Calculated properties

| crystal | system | method | remark | on-site force constant of Ir along the softest direction [eV/Å²] | intermediate principal value of the onsite force-constant tensor Φii of the iridium atom [eV/Å²] | on-site spring constant k_max of iridium in the direction of greatest stiffness [eV/Å²] |
|---|---|---|---|---|---|---|
| germanium-I | Ir on a lattice site (IrGe), defect charge of -1 | DFT (r2SCAN) | rough, as its electronic state depends on the k-points | 16.6 | 16.6 | 21.5 |